First-principles data

[r2SCAN on r2SCAN+rVV10 geometries] clean (-111) face of ZrO2 in the monoclinic phase, surface Zr atom (bonded to 6 O, and to Cl of the adsorbate; 1.3 Å below the adsorbate-free surface's top heavy atom; one of 4 alike) beside reacted Si2Cl6 (split into Cl4Si2 (on O and Zr) and 2 × Cl (on Zr)), coverage 0.75 per nm² (remark: other products may be lower): Zr Bader charge (ground state) = 2.62 e, Bader atomic charge q(Zr) in the core-hole final state, hole charge counted = 2.65 e, spread of the Zr 3d5/2 initial-state shifts across like atoms (highest minus lowest) = 0.44 eV